Calculated properties

[PBE] Ni3Cu2Al5 (space group P4/mmm), (110) surface, 8.3 Å film: average distance from each atom to its closest neighbor = 2.483 Å, vertical distance between the film's topmost and bottommost nuclei = 6.376 Å, shortest nearest-neighbor distance = 2.411 Å
[PBEsol] hcp lead(10-10) surface, 9.0 Å thick film: average distance from each atom to its closest neighbor = 3.355 Å, vertical distance between the film's topmost and bottommost nuclei = 6.598 Å, shortest nearest-neighbor distance = 3.333 Å
[LDA] CoPt(11-20) surface (space group R-3m, No. 166), 9.3 Å thick film: average distance from each atom to its closest neighbor = 2.492 Å, vertical distance between the film's topmost and bottommost nuclei = 7.838 Å, shortest nearest-neighbor distance = 2.373 Å
[rev-vdW-DF2] InGaSeTe (space group Cm, No. 8), 2D sheet, 2 monolayers: average distance from each atom to its closest neighbor = 2.613 Å, thickness excluding van der Waals radii = 8.589 Å, average spacing between adjacent layers = 5.185 Å
[PBEsol] yellow-phase cesium lead iodide(010) surface, 7.1 Å thick film: average distance from each atom to its closest neighbor = 3.198 Å, vertical distance between the film's topmost and bottommost nuclei = 7.146 Å, shortest nearest-neighbor distance = 2.949 Å
[PBEsol] diplatinum silicide (Pt2Si) (space group Pnma, No. 62), (010) slab, 3.6 Å thick film: average distance from each atom to its closest neighbor = 2.375 Å, vertical distance between the film's topmost and bottommost nuclei = 2.060 Å, shortest nearest-neighbor distance = 2.367 Å
[PBEsol] HfTiSi2 (space group Pmn21), (100) surface, 7.4 Å film: average distance from each atom to its closest neighbor = 2.483 Å, vertical distance between the film's topmost and bottommost nuclei = 5.719 Å, shortest nearest-neighbor distance = 2.378 Å
[PBE] indium antimonide-I(110) surface, 9.4 Å thick film: average distance from each atom to its closest neighbor = 2.856 Å, vertical distance between the film's topmost and bottommost nuclei = 7.663 Å, shortest nearest-neighbor distance = 2.844 Å